We ran DFT-r2SCAN on Al substituting for Sn (site 2 of 2) in SnSi3 in P-4m2 (8.33% Al) and found that its lattice parameter a is 4.015 Å, its c-axis lattice parameter is 17.32 Å, its average distance from the dopant site to its 4 nearest neighbors is 2.459 Å and its volume change per atom is -0.728 %.

We ran DFT-r2SCAN on CdMgO₃Zn in P6₃mc and found that its lattice parameter a is 3.334 Å and its c-axis lattice parameter is 16.46 Å.

When GaNiZr in P-62m is calculated with DFT-r2SCAN, the lattice parameter a is 6.854 Å, the c-axis lattice parameter is 3.439 Å, the volumetric mass density is 7.820 g/cm^3, the mean distance to the closest neighbouring atom is 2.572 Å and the shortest interatomic distance d_min is 2.469 Å.

When the point defect Pd(Au) in AuCa₂Pt in P4/mmm (on 1 of 8 sublattice sites) is calculated with DFT-r2SCAN, the lattice parameter a is 3.525 Å, the c-axis lattice parameter is 7.085 Å, the average distance from the dopant site to its 8 nearest neighbors is 3.090 Å and the volume change per atom is -0.506 %.